First-principles data

B₂FeW₂ (P4/mbm, No. 127), carbon substituting for boron (C_B), 1/12 substitution
functional: PET-OMat-S (machine-learned potential)
substitution energy: 1.98 eV

GaIr₂Ni₅ (Fmmm, No. 69), zinc substituting for gallium (Zn_Ga), 1/4 substitution
functional: PBEsol
substitution energy: 0.58 eV

CoNb₄P (P4/mcc, No. 124), boron substituting for phosphorus (B_P), 1/4 substitution
functional: PBEsol
substitution energy: 1.18 eV

keatite (O₂Si), gallium substituting for silicon (Ga_Si) (site 1 of 2), 1/12 substitution
functional: SevenNet-l3i5 (machine-learned potential)
substitution energy: 5.23 eV

C₄Hf₂Ti₃ (C2/m, No. 12), oxygen substituting for carbon (O_C) (next to 1 Hf and 5 Ti), 1/12 substitution
functional: N12
remark: doubtful: it includes the strain energy of another functional's geometry
substitution energy: -4.04 eV

Hf₂NiP (P1̄, No. 2), selenium substituting for phosphorus (Se_P), 1/8 substitution
functional: BEEF-vdW
remark: doubtful: it includes the strain energy of another functional's geometry
substitution energy: 1.05 eV

MgRh₄TiZn₂ (P4/mmm, No. 123), gallium substituting for zinc (Ga_Zn) (site 1 of 2), 1/8 substitution
functional: PET-MAD-S 1.6 (machine-learned potential)
substitution energy: -0.98 eV

PdTe2 (P-3m1), Au substituting for Pd, 1 in 9
functional: r2SCAN
substitution energy: 0.91 eV

inverse Heusler Fe2CoSi (F-43m), Ni substituting for Co, 1 in 8
functional: HSE06
remark: doubtful: it includes the strain energy of another functional's geometry
substitution energy: -1.08 eV

AsIn₄P₃ (I2₁2₁2₁, No. 24), sulfur substituting for arsenic (S_As), 1/4 substitution
functional: PBEsol
substitution energy: -0.05 eV

cubic SrTiO3 (Pm-3m), Mg substituting for Ti, 1 in 7
functional: r2SCAN
substitution energy: 6.23 eV

GaMgO₄V (Imma, No. 74), manganese substituting for vanadium (Mn_V), 1/4 substitution
functional: r2SCAN
remark: doubtful: the cells may differ in a second way, such as a distortion that only some of them made, so their differences needn't come from the stated change
substitution energy: 1.26 eV

AlO₄W (C2/m, No. 12), bismuth substituting for tungsten (Bi_W), 1/8 substitution
functional: r2SCAN+SOC
substitution energy: 6.20 eV

Al₃Pt₂ (P3̄m1, No. 164), iron substituting for aluminum (Fe_Al) (6-fold site), 1/18 substitution
functional: HSE06
substitution energy: 1.55 eV

CaO₃Ti (Imma, No. 74), sulfur substituting for oxygen (S_O) (4-fold site), 1/24 substitution
functional: HSE06
substitution energy: 4.34 eV

Hg2As3Br (C2/c), Ga substituting for Hg, 1 in 12
functional: TM
remark: doubtful: it includes the strain energy of another functional's geometry
substitution energy: 0.18 eV

La2CuZn4Ga3 (C222), Ag substituting for Zn (site 3 of 3), 1 in 12
functional: PBEsol
substitution energy: 0.26 eV

Sb₂SnTe₄ (R3̄m, No. 166), chlorine substituting for tellurium (Cl_Te) (3-fold site), 1/16 substitution
functional: PET-OMat-S (machine-learned potential)
remark: doubtful: it includes the strain energy of another functional's geometry
substitution energy: -0.62 eV

orthorhombic Cu2GeSe3 (Imm2), Ru substituting for Cu, 1 in 10
functional: vdW-DF-C09
remark: doubtful: it includes the strain energy of another functional's geometry
substitution energy: 1.66 eV

PRhZr (Pnma, No. 62), iron substituting for rhodium (Fe_Rh), 1/8 substitution
functional: PBEsol
substitution energy: 0.75 eV

Al₅Ba₅In (P6̄m2, No. 187), cadmium substituting for aluminum (Cd_Al) (4-fold site), 1/15 substitution
functional: r2SCAN
remark: doubtful: the cells may differ in a second way, such as a distortion that only some of them made, so their differences needn't come from the stated change
substitution energy: 0.08 eV

FI₂KSn (P2₁/m, No. 11), bromine substituting for iodine (Br_I) (5-fold site), 1/12 substitution
functional: LDA
remark: doubtful: it includes the strain energy of another functional's geometry
substitution energy: -0.39 eV

Bi₄F₂OSr₈ (I4/mmm, No. 139), selenium substituting for bismuth (Se_Bi) (14-fold site), 1/8 substitution
functional: r2SCAN+D3(BJ)
remark: doubtful
substitution energy: -0.63 eV

HgGa4Sb4Se (Cm), Sn substituting for Sb (site 4 of 4), 1 in 12
functional: PBEsol
substitution energy: 0.58 eV

CdCl₆Cs₂Sn (Fm3̄m, No. 225), sulfur substituting for chlorine (S_Cl), 1/18 substitution
functional: LDA
remark: doubtful: it includes the strain energy of another functional's geometry
substitution energy: 2.14 eV

CoSi₂WZr (I4̄m2, No. 119), manganese substituting for tungsten (Mn_W), 1/5 substitution
functional: MACE-MPA-0 (machine-learned potential)
substitution energy: -1.60 eV

Sr5Bi3 (P63/mcm), Ca substituting for Sr (3-fold site), 1 in 20
functional: PET-MAD-S 1.6 (machine-learned potential)
substitution energy: 0.17 eV

S₇Ta₂TeW₂ (P3m1, No. 156), bismuth substituting for sulfur (Bi_S) (site 5 of 7), 1/21 substitution
functional: r2SCAN+D3(BJ)
substitution energy: 2.48 eV

alpha-OSn, bromine substituting for oxygen (Br_O), 1/16 substitution
functional: optB86b-vdW
remark: doubtful: it includes the strain energy of another functional's geometry
substitution energy: 4.05 eV

Si₄Sn (C2/c, No. 15), bismuth substituting for silicon (Bi_Si) (site 2 of 4), 1/24 substitution
functional: r2SCAN+rVV10
remark: doubtful
substitution energy: 1.15 eV

Fe2CoGe (F-43m), Rh substituting for Co, 1 in 8
functional: TM
remark: doubtful: it includes the strain energy of another functional's geometry
substitution energy: -0.05 eV

CaHf3N4 (P63/mmc), Na substituting for Ca, 1 in 6
functional: PBEsol
substitution energy: 1.46 eV